## diamond cubic Si (space group Fd-3m), interstitial Mn, charge 0, spin 3/2, about C3v symmetry, nucleus: Mn with 10 Si at 2.42 to 2.79 Å, part of the defect and with the most spin
PBEsol on HSE06 geometries results
remark: not checked against measurements
⁵⁵Mn NQCC (eQV_zz/h): 21.3 MHz

## monoclinic hafnium(IV) oxide (space group P21/c), point defect Mn_Hf, charge -1, spin 2, about C1 symmetry, nucleus: Mn with 6 O at 1.88 to 2.26 Å, part of the defect and with the most spin
r2SCAN on HSE06 geometries results
remark: not checked against measurements
⁵⁵Mn NQCC (eQV_zz/h): -50.3 MHz